DFT results

According to rev-vdW-DF2, the reaction Al(EtCp)(CH3)2* → Al(CH3)2* + (EtCp)* on Al/Ru-terminated RuAl(110) (remark: this method missed its lab check; further bonds break past the saddle) has an energy of the activated complex relative to the reactant in the gas phase of -3.02 eV. At the optB88-vdW//rev-vdW-DF2 level, the reaction SiH3N(CH3)2* → N(CH3)2* + SiH3* on Si-terminated C54-TiSi2(111) precovered with 3.9 (Cp) per nm² (simulation cell of 1.82 nm² in the surface plane) (remark: the same calculation in rev-vdW-DF2 missed its lab check on clean surfaces' barriers; the layer has a lower arrangement that the search missed; the surface itself rearranges; the layer rearranges into a higher form than its reference, and a lower one may exist; getting through the layer probably has a higher barrier) shows an energy of the activated complex relative to the reactant in the gas phase of 0.64 eV. At the RPBE//rev-vdW-DF2 level, the reaction SiBr3Cl* → SiBr3* + Cl* on Si-terminated hexagonal MoSi2(10-11) (remark: the surface itself rearranges) shows an energy of the activated complex relative to the reactant in the gas phase of 1.48 eV. At the r²SCAN+rVV10//rev-vdW-DF2 level, the reaction Ru(Me-amd)2(CO)2* → Ru(Me-amd)(CO)2* + Me-amd* on Ru/Si-terminated CsCl-type RuSi(110) (Me-amd: N,N'-dimethylacetamidinate) (remark: the same calculation in rev-vdW-DF2 missed its lab check; the path may rise further; only an estimate, as no saddle converged) shows an energy of the activated complex relative to the reactant in the gas phase of -1.21 eV. According to r²SCAN+rVV10//rev-vdW-DF2, the reaction Cu(hfac)(cod)* → Cu(cyclo[CH2CH2CHCHCH2CHCHCH])(hfac)* + H* on Al-terminated θ-CuAl2(001) precovered with 1.6 hfac per nm² (1.83 nm² cell, cod: 1,5-cyclooctadiene, hfac: hexafluoroacetylacetonate) (remark: the same calculation in rev-vdW-DF2 missed its lab check on clean surfaces' barriers; the barrier may be far too high, as the path may not begin at the reactant's lowest pose; the surface itself rearranges; the layer rearranges into a higher form than its reference, and a lower one may exist; the barrier may be too low, as DFT didn't follow the whole path) has an energy of the activated complex relative to the reactant in the gas phase of -0.80 eV. At the rev-vdW-DF2 level, the reaction Rh(acac)(cod)* → Rh(cod)* + acac* on Rh(111) precovered with 2.5 CH3 per nm² (1.57 nm² cell, acac: acetylacetonate, cod: 1,5-cyclooctadiene) (remark: this method missed its lab check on clean surfaces' barriers; the layer rearranges into a higher form than its reference, and a lower one may exist; the search may have missed a lower arrangement of the layer; any barrier to entering the layer is left out; DFT didn't follow the whole path) shows an energy of the activated complex relative to the reactant in the gas phase of -2.02 eV. At the r²SCAN+rVV10//rev-vdW-DF2 level, Br loss from adsorbed ScBr₃ to give ScBr₂* and Br* on the Al/Sc termination of Al₃Sc(111) in the presence of preadsorbed Sc (10.3 atoms nm⁻²) (simulation cell of 1.16 nm² in the surface plane) (remark: the same calculation in rev-vdW-DF2 missed its lab check on clean surfaces' barriers) shows an energy of the activated complex relative to the reactant in the gas phase of -4.22 eV and a TS energy shift, covered minus clean surface, gas-referenced of -1.73 eV. At the r²SCAN+rVV10//rev-vdW-DF2 level, the reaction Mo(CH2CHCH2)Cp(CO)2* → MoCp(CO)2* + CH2CHCH2* on Mo(110) precovered with 11.4 O per nm² (simulation cell of 1.75 nm² in the surface plane) (remark: the same calculation in rev-vdW-DF2 missed its lab check on clean surfaces' barriers; the layer has a lower arrangement that the search missed; the layer rearranges into a higher form than its reference, and a lower one may exist) shows an energy of the activated complex relative to the reactant in the gas phase of -1.80 eV. At the rev-vdW-DF2 level, the reaction HCOOH* → HCO* + OH* on Ru(0001) precovered with 0.6 cymene per nm² (1.59 nm² cell, cymene: p-cymene) (remark: this method missed its lab check on clean surfaces' barriers; any barrier to entering the layer is left out) shows an energy of the activated complex relative to the reactant in the gas phase of -0.51 eV. At the RPBE//rev-vdW-DF2 level, the reaction Ir(EtCp)(chd)* → Ir(cyclo[C(CHCH3)CHCHCHCH])(chd)* + H* on Ir(111) precovered with 5.6 NH per nm² (1.61 nm² cell, chd: 1,3-cyclohexadiene) (remark: the barrier may be too high, as the path starts above the reactants' lowest state; counts from the reactant's rearranged layer; the top may be too high, as its layer is in a higher form than the reactant's; the search may have missed a lower arrangement of the layer) shows an energy of the activated complex relative to the reactant in the gas phase of 2.15 eV. According to r²SCAN+rVV10//rev-vdW-DF2, the surface reaction SiHCl₃* → SiHCl₂* + Cl* on CoSi (100), Co/Si-terminated, carrying 8.5 Cl per nm² beforehand (simulation cell of 1.17 nm² in the surface plane) (remark: the same calculation in rev-vdW-DF2 missed its lab check on clean surfaces' barriers; the saddle has no imaginary mode on a rigid slab; the layer rearranges into a higher form than its reference, and a lower one may exist; any barrier to entering the layer is left out; the slab's lower magnetic state isn't used) has an energy of the activated complex relative to the reactant in the gas phase of 2.28 eV. According to r²SCAN+rVV10//rev-vdW-DF2, the surface reaction Si₂Cl₆(a) → 2 SiCl₃(a) on Si-terminated TaSi₂ (101̄2) precovered with 15.7 F per square nanometre (simulation cell of 1.53 nm² in the surface plane) (remark: the same calculation in rev-vdW-DF2 missed its lab check on clean surfaces' barriers; the layer has a lower arrangement that the search missed; the barrier may be far too high, as the path may not begin at the reactant's lowest pose; the surface itself rearranges; counts from the reactant's rearranged layer; the top may be too high, as its layer is in a higher form than the reactant's; the search may have missed a lower arrangement of the layer; may include a further rebuilding of the surface; further bonds break past the saddle) has an energy of the activated complex relative to the reactant in the gas phase of 4.02 eV and a TS energy shift, covered minus clean surface, gas-referenced of 3.65 eV. According to RPBE//rev-vdW-DF2, SiHCl₃* dissociation into SiCl₃* and H* on the Si-terminated (112) surface of tetragonal WSi₂ with 14.5 preadsorbed F atoms per nm² (simulation cell of 1.24 nm² in the surface plane) (remark: the layer has a lower arrangement that the search missed; the surface itself rearranges; counts from the reactant's rearranged layer; may include a further rebuilding of the surface; the barrier may be too low, as DFT didn't follow the whole path) has an energy of the activated complex relative to the reactant in the gas phase of 2.33 eV. At the optB88-vdW//rev-vdW-DF2 level, the reaction Si3H8* → SiH3SiH2SiH2* + H* on Si-terminated PtSi(011) (axes b < a < c) precovered with 3.8 CH3 per nm² (simulation cell of 1.58 nm² in the surface plane) (remark: the same calculation in rev-vdW-DF2 missed its lab check on clean surfaces' barriers; any barrier to entering the layer is left out) shows an energy of the activated complex relative to the reactant in the gas phase of -0.19 eV. According to RPBE//rev-vdW-DF2, the elementary step Si₂Cl₆* → SiCl₂SiCl₃* + Cl* on CoSi₂(111) (Si termination) with CH₂CHCH₂ pre-adsorbed at 5.4 per nm² (simulation cell of 1.12 nm² in the surface plane) (remark: the barrier may be too high, as the path starts above the reactants' lowest state; the surface itself rearranges; the layer rearranges into a higher form than its reference, and a lower one may exist; the barrier may be too low, as DFT didn't follow the whole path) has an energy of the activated complex relative to the reactant in the gas phase of 2.09 eV. At the RPBE//rev-vdW-DF2 level, the reaction Al(CH3)2Cl* → Al(CH3)Cl* + CH3* on Al-terminated γ-TiAl(110) precovered with 7.3 Br per nm² (simulation cell of 1.37 nm² in the surface plane) (remark: the layer has a lower arrangement that the search missed; the barrier may be too high, as the path starts above the reactants' lowest state; the surface itself rearranges; may include a further rebuilding of the surface; any barrier to entering the layer is left out) shows an energy of the activated complex relative to the reactant in the gas phase of 1.16 eV.